First-principles data

## ScIn(BO3)2 (space group R-3), oxygen vacancy
DD-RSH-CAM results
remark: further charges may be stable
E(2+/0) - E_VBM: 4.29 eV
E_CBM - E(2+/0): 3.36 eV
E(0/2−) - E_VBM: 6.77 eV
E_CBM - E(0/2−): 0.87 eV

## Gd3ScO(111) (space group Pm-3m), terminated by a half-occupied layer of O over Gd3Sc
DFT-r2SCAN results
μ_loc (topmost Sc atoms): 0.24 μB

## La2Zn17(10-11) (space group R-3m), terminated by a half-occupied layer of Zn over LaZn2
DFT-r2SCAN results
electron work function: 3.69 eV

## YBiO4 (space group P2/c), substitutional nitrogen on the oxygen site, 4g (0.25, 0.45, 0.98)
r2SCAN with HSE06 band edges results
remark: further charges may be stable
no. of unpaired electrons for defect charge +3: 0.00
no. of unpaired electrons for defect charge +2: 1
no. of unpaired electrons for defect charge +1: 0.00
no. of unpaired electrons for defect charge -1: 0.00

## Be0.75Mn0.25Se (space group F-43m), disordered solid solution
DFT-r2SCAN results
volume per atom: 19.0 Å³ per atom

## Bi2TiO5(001) (space group Pnma), terminated by Bi over O and O, from the bulk band edges
DFT-r2SCAN results
electron affinity: 2.09 eV

## C6H6AgNO3S (space group P21/c), hydrogen vacancy, Wyckoff 4e, x = 0.13, y = -0.01, z = 0.61, equilibrated with the competing phases the compound would decompose into
r2SCAN+rVV10 with HSE06 band edges results
remark: further charges may be stable
defect formation energy at the valence band maximum (q = 0): 1.07 eV
defect formation energy at the valence band maximum (q = -1): 3.46 eV

## ordered ZnGe0.5Si0.5N2 (space group I-4), germanium vacancy, chemical potentials set by the host's decomposition products
r2SCAN with HSE06 band edges results
remark: further charges may be stable
defect formation energy at the valence band maximum (q = +4): 3.08 eV
defect formation energy at the valence band maximum (q = +3): 3.77 eV
defect formation energy at the valence band maximum (q = +2): 4.77 eV
defect formation energy at the valence band maximum (q = +1): 6.56 eV
defect formation energy at the valence band maximum (q = 0): 8.02 eV
defect formation energy at the valence band maximum (q = -1): 9.91 eV

## triclinic Mg2B2O5, substitutional chlorine on the oxygen site, 2i site at (0.27, 0.72, 0.51), under the growth conditions most favorable for the defect
r2SCAN with HSE06 band edges results
defect formation energy at the valence band maximum (q = +1): -1.11 eV
defect formation energy at the valence band maximum (q = 0): 3.96 eV
defect formation energy at the valence band maximum (q = -1): 8.27 eV

## Zr2Cr3Mn(001) (space group C2/m), terminated by a half-occupied layer of Mn over Zr
DFT-r2SCAN results
outward shift δz of outer Mn atoms with respect to mid-slab: -0.03 Å

## melilite-type Pr2Be2GeO7(101), terminated by Pr over 2 O, from the bulk band edges
DFT-HSE06 results
remark: 4f levels left out
VBM depth below vacuum: 6.87 eV

## Y4C5 (space group Pbam), V_Y migration, path: the easiest
r2SCAN on a learned potential's paths results
migration energy barrier: 2.12 eV

## AgCoO2 (space group P63/mmc), substitutional carbon on the oxygen site, Wyckoff position 4f (1/3, 2/3, 0.16)
DFT-HSE06 results
remark: further charges may be stable
E(0/−) - E_VBM: 1.29 eV
E_CBM - E(0/−): 1.47 eV
E(−/2−) - E_VBM: 2.54 eV
E_CBM - E(−/2−): 0.21 eV

## BiInSe3 (space group R3m), substitutional fluorine on the selenium site, 3a site at (0, 0, 0.82)
DFT-HSE06 results
E(+/0) - E_VBM: 1.22 eV
E_CBM - E(+/0): 0.00 eV

## m-HfO2, substitutional sulfur on the oxygen site next to substitutional sulfur on the oxygen site
DFT-r2SCAN results
remark: the host may rearrange around S_O–S_O(+8); S_O–S_O(+8) may not be converged; a level of S_O–S_O may be missing
E_bind for S_O (q = +4) + S_O (q = +4) → (S_O–S_O) (q = +8) (positive if bound): -1.54 eV

## NaCdVO4(110) (space group Cmcm), terminated by O over V, Na and 2 O
DFT-r2SCAN results
outward shift δz of outer O atoms with respect to mid-slab: -0.23 Å